Calculations on an O atom (bonded to 4 Zn at 1.90 to 2.06 Å) in a-GaZnO (Ga:Zn = 1:5) (melt-quench model no. 5, without defects) with HSE06 on r2SCAN geometries (remark: such values missed their lab check; a learned potential made the glass) yield a quadrupole coupling C_Q of ¹⁷O of 3.02 MHz.
Calculations on the gas-phase dissociative electron attachment e⁻ + Mg(NEt2)(OH) → Mg(OH) + NEt2⁻ with CCSD(T)//ωB97X-D3(BJ) (remark: not checked against measurements) yield a thermochemical threshold energy at 0 K of 2.36 eV.
Calculations on Ge on Al's site next to Hf on Al's site in α-Al2O3 (R-3c) (in its lowest form at each charge) with DD-r2SCAN (remark: not checked against measurements) yield a transition level above valence band (-1/-2) of 8.20 eV, a pressure coefficient of the transition level's height above the valence band (-1/-2) of 31 meV/GPa and a pressure coefficient of the transition level's depth below the conduction band (-1/-2) of 19 meV/GPa.
With DFT-PBEsol, we obtain for the band of the antisymmetric C-H stretch of CH3 bonded to C (4 modes per cell) at the reacting site after the step O-H* + SiMe3(NEt2) → O-SiMe2(NEt2)* + CH4 on hydroxylated (101) face of α-cristobalite SiO$_{2}$ with 4.9 OH nm⁻² present as single silanols (1.6 nm² per periodic cell) (remark: such values missed their lab check in r2SCAN+rVV10; the product may have lower forms) a harmonic wavenumber (intensity-weighted mean) of 3033 cm-1.
With optB86b-vdW on r2SCAN geometries, we obtain for Li diffusion by exchange with a vacancy in Al (Fm-3m) (on the Al sublattice, in a pair with one Al vacancy) (remark: not checked against measurements) a migration barrier (in all three dimensions) of 0.62 eV, a top of the highest hop in which the guest moves (above the lowest guest-vacancy pair) of 0.55 eV and a solute-vacancy binding energy (positive if they attract) of -0.04 eV.
With DFT-r2SCAN, we obtain for Rh (Fm-3m) (fully relaxed (001)[110] shear deformation) a volume change (at 1.4% shear strain) of 0.0 %, a volume change (at 3.5% shear strain) of 0.1 %, a volume change (at 7% shear strain) of 0.5 % and a volume change (at 10.5% shear strain) of 1.1 %.
Calculations on a Co atom (bonded to 7 C, and to Si of the surface) of intact adsorbed CoCp(CO)2 on β-Si$_{3}$N$_{4}$ (0001) surface without adsorbates (adsorbate coverage of 0.67 per nm²) with r2SCAN on r2SCAN+rVV10 geometries (remark: the surface is metastable, as it has a lower form) yield a Bader charge of Co (ground state) of 0.34 e, a Bader charge of Co (with the core hole, counting its charge) of 0.19 e and an adsorbate's gain of Bader electrons with the core hole (which overstates the charge transfer) of 0.53.
Calculations on a Zn atom (bonded to 4 O; to 5 O without the defect; 2.44 Å from the defect) at an O vacancy holding two H (charge +2; as one H on metal and a hydroxyl; the missing O was bonded to 2 In and 2 Zn; nearest metals In at 2.1 Å, Zn at 2.1 Å, Zn at 2.4 Å, In at 2.8 Å and Zn at 3.0 Å) in amorphous In-Zn oxide (In:Zn = 1:2) with DFT-r2SCAN (remark: not checked against measurements; a learned potential made the glass; without the cell's charged background, about 0.2 eV higher per unit of positive charge; with the core hole its sign may differ) yield an initial-state Zn 1s binding-energy shift (relative to its element's mean in the defect-free film) of 0.08 eV and an initial-state Zn 1s binding-energy shift (relative to the same atom without the defect) of 0.51 eV.
With DD-PBE0 on HSE06 geometries, we obtain for the Cu-Lu pair (Cu$_{i}$–Lu$_{Hf}$) in monoclinic HfO$_{2}$ (charge +1, spin 1/2, about C1 symmetry, nucleus: O with 1 Cu at 1.90 Å, 2 Hf at 2.13 to 2.15 Å and 1 Lu at 2.28 Å, 1.9 Å from the atom with the most spin) an isotropic ¹⁷O hyperfine coupling a of -30.2 MHz, an axial ¹⁷O hyperfine coupling b (A∥ = a + 2b) of -16.9 MHz, a quadrupole coupling eQVzz/h of ¹⁷O of -3.88 MHz and a net spin on the atom (in its Voronoi cell) of 0.093 electrons.
With DD-r2SCAN, we obtain for Se on O's site in wurtzite ZnO (P63mc) (net spin 0 μB at charge +2 and 1 μB at charge +1) (remark: one vibration describes it poorly; from an extrapolated curve; such values missed their lab check) a Huang Rhys factor (charge +2, from the geometry of charge +1) of 32 and a Huang Rhys factor (charge +1, from the geometry of charge +2) of 82.
Calculations on interstitial N atom in the vicinity of the SiO$_{2}$/Si$_{3}$N$_{4}$ interface (within amorphous SiO$_{2}$, 1.7 Å off interface 1, attached to 3 Si in charge state q = +1, to 2 Si in charge state q = -3) with DFT-r2SCAN (remark: one site in one model; shallow levels aren't counted; includes a wider rearrangement of the stack; the defect moves or rebonds away from this site; its depth differs with its charge) yield a stable charge with the Fermi level at the VBM of amorphous Si3N4 of 0.00 e and a stable charge with the Fermi level at the CBM of amorphous Si3N4 of -3 e.
Calculations on interstitial O in amorphous InGaZnO4 of low density (4.75 g/cm³) (mean over sites) with HSE06 (relaxed in HSE06) + transition-state theory with r2SCAN prefactors (remark: a learned potential made the glass; not checked against measurements; it may sooner change its charge at most sites; a lower hop is often missed) yield a log10 of the lowest-barrier hop's rate per second (charge 0, the O-O bond passes to another pair of O, at 100 °C) of -7.7, a log10 of the lowest-barrier hop's rate per second (charge 0, the O-O bond passes to another pair of O, at 250 °C) of -1.7 and a log10 of the lowest-barrier hop's rate per second (charge 0, the O-O bond passes to another pair of O, at 400 °C) of 1.6.
Calculations on the N-Fe pair (N$_{i}$–Fe$_{Ga}$) in wurtzite GaN (charge +1, spin 5/2, about C1 symmetry, nucleus: N with 1 N at 1.25 Å, 1 Fe at 1.90 Å and 1 Ga at 1.91 Å, part of the defect, 1.9 Å from the atom with the most spin) with DFT-HSE06 (remark: a state with opposed spins is lower; not HSE06's ground state) yield an isotropic ¹⁴N hyperfine coupling a of 7.01 MHz, an axial ¹⁴N hyperfine coupling b (A∥ = a + 2b) of 7.02 MHz, a net spin on the atom (in its Voronoi cell) of 0.424 electrons, a net s spin on the atom (in its PAW sphere) of 0.016 electrons and a net p spin on the atom (in its PAW sphere) of 0.283 electrons.
With PBEsol ΔSCF on r2SCAN+rVV10 geometries, we obtain for a Ru atom (bonded to 5 O, and to 2 Ru of the surface) of intact adsorbed Ru(acac)3 on clean (0001) surface of ruthenium (adsorbate coverage of 0.63 per nm²) (remark: its lab check passed, but had no case like this; partly dissociated, with a bond stretched by over 18%; less sure for a transition metal in a compound) a core-level Ru 3d5/2 binding energy (from the Fermi level, calibrated to one measured line) of 280.54 eV and a core-level Ru 3d5/2 binding-energy shift (relative to the substrate's own line) of 0.54 eV.
With harmonic transition-state theory on optB88-vdW//rev-vdW-DF2, we obtain for the reaction Mo(PhEt)2* → Mo(PhEt)* + PhEt* on Mo(110) precovered with 9.1 O per nm² (1.75 nm² cell, PhEt: ethylbenzene) (remark: the same calculation in rev-vdW-DF2 missed its lab check on clean surfaces' barriers; the path may rise further; any barrier to entering the layer is left out; only an estimate, as no saddle converged; may be too fast, as any rise to the separated fragments isn't counted) a log10 of the reaction probability per collision from the gas (300 °C, if the layer doesn't block it) of 0.0.
Calculations on a short-circuited Mo(110)/Hf$_{0.5}$Zr$_{0.5}$O$_{2}$(001)/Mo(110) capacitor with a polar Pca2_1 film (8 cation planes thick, ordered alloy, bcc Mo strained to fit the film, abrupt single-domain model, polarization counted from cubic fluorite, with 1/2 O added and 1/2 H added for each outermost cation at its top interface, at the top electrode) with PBEsol with a finer k-mesh on r2SCAN+rVV10 geometries (remark: the same calculation in r2SCAN+rVV10 missed its lab check; includes any change in the interface's bonding) yield a change in the electron barrier on polarization switching (pointing away from the electrode minus toward it) of 0.18 eV.